Computed values

GeSi2O6 in C222, No. 21, under biaxial strain of +2.25% in the (001) plane, other dimensions fixed
functional: PBE
mean distance to the closest neighbouring atom: 1.652 Å
d_min(Ge–first shell): 1.761 Å
longest Ge–neighbour distance in the first coordination sphere: 1.761 Å

WMoS2Te2, nanosheet, ε_biax = +2.4% in plane
functional: HSE06@PBE
calculated band gap: 1.39 eV

NiTa2 in Fm-3m, No. 225, +1.6% strain applied along the [001] axis
functional: WC
calculated band gap: 0.00 eV
expt.: unstrained NiTa2 (C16, I4/mcm): band gap = 0 eV (a metal, no gap)

LiTi3O4 in Cmmm, No. 65, under an applied pressure of 5 GPa
functional: r2SCAN
N(E) within ~0.2 eV of EF: 0.412 states/eV per atom